DFT results

Crystal & System & Functional & Remark & Result \\
\hline
the aqueous cleavage of the Si-C bond of Si(OH)3-CH2NH2 (a cluster model of a low-k film, as made or after a plasma) by HF & 3 further explicit waters, etchant at 1 mol/L, associative path & DLPNO-CCSD(T)/CBS//B3LYP-D4 plus ωB97M-V/SMD solvation & this method missed its lab check & Gibbs energy of the reactant complex relative to the separated reactants (25 °C) -29.7 kJ/mol; Gibbs energy of the first transition state relative to the separated reactants (Si-F forms, 25 °C) -4.5 kJ/mol; Gibbs energy of the intermediate relative to the separated reactants (adduct, 25 °C) -25.8 kJ/mol; Gibbs energy of the second transition state relative to the separated reactants (Si-C breaks and H transfer, 25 °C) 78.2 kJ/mol; Gibbs energy of the product complex relative to the separated reactants (25 °C) -130.9 kJ/mol \\
clean GaAs(001) beta2(2x4) & reaction AsH3(g) → AsH2* + H* (dissociative adsorption; AsH2 goes to the Ga atom and H to the As atom) at a threefold atom at the trench's edge and the dimer atom that it bears (bare Ga and bare As), 2.55 nm² slab cell & r2SCAN+rVV10 & - & As-Ga distance at the transition state (a bond that the reaction forms) 2.49 Å; H-As distance at the transition state (a bond that the reaction forms) 1.86 Å; As-H distance at the transition state (a bond that the reaction breaks) 1.79 Å; lower bound on the transition state's imaginary frequency 853 cm-1 \\
low-density non-crystalline InGaZnO$_{4}$ (mass density 5.24 g/cm³) & In atom (bonded to 5 O; 3.33 Å from the defect) at interstitial H (charge -1; as a hydroxyl; nearest metals Ga at 2.4 Å, Zn at 2.8 Å, In at 2.9 Å, Ga at 3.0 Å and Ga at 3.2 Å) & HSE06 on r2SCAN geometries & such values missed their lab check, which had only other elements; a learned potential made the glass; it may ionize in a larger cell; metals trap two of the electrons, and in HSE06 such forms are almost never as stable as charge +1; includes a lasting rearrangement of the glass & quadrupole coupling C_Q of ¹¹⁵In 219 MHz \\
adsorbate-free Ru(0001) surface & ordered monolayer of the carboxylic acid C12H24O2 (R-COOH → RCOO* + ½ H2, R = undecyl), 3.97 molecules/nm², 1 per cell & rev-vdW-DF2 & this kind of calculation missed its lab check; such changes were mostly too negative & change in work function on coating -1.51 eV \\